DFT results

- Ga₂N₆ScY₃ (P3m1): r2SCAN meta-GGA wavenumber of the lowest-lying optical phonon at the Brillouin zone centre (negative if imaginary) 54.83 cm^-1